First-principles data

H5As3O10 (space group P-1), sheet, 1 layer; PBEsol+D3(BJ); EA 4.02 eV